Compound & Symmetry & System & Theory & Remark & Result \\
\hline
rhombohedral BaIr & R-3m & - & r²SCAN & - & density of states within about 0.2 eV of the Fermi level 0.769 states/eV per atom; mean Fermi velocity 3.319 10⁵ m/s; spin polarisation near the Fermi level -41.20 %; largest spin moment on one atom 0.488 μB \\
α-Sr2VO4 & I4/mmm & (001) surface, 6.3 Å film & rev-vdW-DF2 & - & density of states within about 0.2 eV of the Fermi level 0.408 states/eV per atom; spin polarisation near the Fermi level 84.87 % \\
VMo5 & Cmmm & - & LDA & - & density of states within about 0.2 eV of the Fermi level 0.546 states/eV per atom \\
rhombohedral MoPd4(10-11) surface & R-3m & 4.7 Å thick layer & HSE & doubtful & density of states within about 0.2 eV of the Fermi level 0.595 states/eV per atom \\
Fe3Ga2 & - & (10-11) film, about 8 Å thick & r²SCAN & - & density of states within about 0.2 eV of the Fermi level 0.566 states/eV per atom; spin polarisation near the Fermi level -33.37 %; largest spin moment on one atom 2.838 μB \\
tetragonal AuCu3(100) surface & I4/mmm & 7.4 Å thick layer & r2SCAN+SOC & doubtful & density of states within about 0.2 eV of the Fermi level 0.306 states/eV per atom \\
SnAs & - & (10-10) film, about 10 Å thick, with P for the outermost As & HSE & - & density of states within about 0.2 eV of the Fermi level 0.341 states/eV per atom \\
AuAg3In & R3m & (11-20) surface, 5.9 Å film & r²SCAN & - & density of states within about 0.2 eV of the Fermi level 0.330 states/eV per atom \\
CaMgAuIn & - & (110)-oriented film, ~12 Å thick, indexed on the ordered crystal's axes, outermost In replaced by Zn & optB88-vdW & doubtful & density of states within about 0.2 eV of the Fermi level 0.585 states/eV per atom \\
hexagonal TiV2(10-10) surface & P63/mmc & 4.3 Å thick layer & r²SCAN & - & density of states within about 0.2 eV of the Fermi level 1.301 states/eV per atom \\
triclinic Pd5Au4Ag2(100) surface & P-1 & 14.3 Å thick layer & r²SCAN & - & density of states within about 0.2 eV of the Fermi level 0.437 states/eV per atom \\
tetragonal LuAg4 & I4/m & - & vdW-DF & - & density of states within about 0.2 eV of the Fermi level 0.336 states/eV per atom \\